Computed values

EuPdCd (Pnma), neutral Pd vacancy, Pd-rich
functional: r²SCAN
formation energy: 1.53 eV